Within HSE06, hexagonal K4Na2PSb (P-6m2, No. 187) is found to have a calculated direct band gap of 0.806 eV.